Crystal & Space group & Case & Functional & Remark & Result \\
\hline
gaseous RhI3 & - & name: rhodium triiodide & binary-encounter-Bethe (BEB) theory on G0W0 levels//ωB97X-D3(BJ) & not checked against measurements; a ground state's spin is unsure & total electron-impact ionization cross section at 70 eV 22.5 Å²; total electron-impact ionization cross section at 100 eV 21.0 Å²; total electron-impact ionization cross section at 200 eV 15.8 Å²; total electron-impact ionization cross section at 500 eV 8.90 Å²; total electron-impact ionization cross section at 1000 eV 5.31 Å² \\
monoclinic HfO2 & P2_1/c & S–Mg defect pair (S(O)–Mg(Hf)), net charge -1, electron spin 1/2, host O site with 3 bonds to Hf averaging 2.08 Å, symmetry close to C1 & PBEsol on HSE06 geometries & this charge is never the stable one & net spin on all the Hf atoms 0.06 electrons; net spin on all the Mg atoms 0.01 electrons; net spin on all the O atoms 0.48 electrons; net spin on all the S atoms 0.45 electrons \\
amorphous Ga-Zn oxide (Ga:Zn = 5:1) & - & O atom (bonded to 3 Ga at 1.87 to 1.95 Å) (the lower in coupling of 2 such), defect-free, quenched sample 4 & r²SCAN & such values missed their lab check; a learned potential made the glass & quadrupole coupling C_Q of ¹⁷O 2.88 MHz; field-gradient asymmetry η 0.64 \\
diamond (C) & - & substitutional Li dopant (Li(C)), overall spin moment 2 μB when the defect charge is -1, 1 μB when it is -2 & DD-r2SCAN & - & mass-weighted displacement ΔQ between the charge states (-1/-2) 0.48 amu^½ Å; largest displacement of an atom between the charge states (-1/-2) 0.10 Å \\
amorphous gallium-zinc oxide (1:1 Ga:Zn) & - & mean spectrum of 64 random O atoms, pristine structure, 1 eV smearing, energy scale set by matching the ZnO peak to experiment & LAK with a full core hole on r2SCAN geometries & not checked against measurements; a learned potential made the glass & peak cross-section of the O K-edge absorption (the only peak) 1.03 Mb \\
bare AlN(10-10) & - & Cl atom (bonded to N of the surface) of reacted Cl2 (split into Cl (on Al) and Cl (on N)), coverage 1.08 per nm² & HSE06 ΔSCF on r2SCAN+rVV10 geometries & not checked against measurements; other products may be lower; less sure, as electrons probably drifted into a level that the hole pulls down & core-level Cl 2p3/2 binding-energy shift (relative to Cl bonded to Cl in gaseous Cl2) -2.28 eV \\
ordered Hf0.5Zr0.5O2 & P-1 & substitutional Cd on the Hf site (Cd(Hf)), atomically ordered alloy & r²SCAN & - & unpaired electrons (charge 0) 0.0; unpaired electrons (charge -1) 1; unpaired electrons (charge -2) 0.0 \\
F⁻-induced Al–N bond scission in the AlN model cluster AlCl2(H2O)-NHAl(OH)2(H2O) in water & - & microsolvated by 3 extra waters, 1 mol/L etchant, metal binds the entering ligand first & LC-ωPBE-D3(BJ)/SMD//B3LYP-D4 & this method missed its lab check; includes the metal's uptake of water; the metal may hold too few waters; forms with a further bridge, which can be much lower, were left out & Gibbs energy of the reactant complex relative to the separated reactants (25 °C) -14.4 kJ/mol; Gibbs energy of the first transition state relative to the separated reactants (Al-F forms and 2 H transfers, 25 °C) 19.6 kJ/mol; Gibbs energy of the intermediate relative to the separated reactants (with the bond whole and a new group other than water on the metal, 25 °C) -36.1 kJ/mol; Gibbs energy of the second transition state relative to the separated reactants (Al-N breaks, 25 °C) 23.8 kJ/mol; Gibbs energy of the product complex relative to the separated reactants (25 °C) -62.1 kJ/mol \\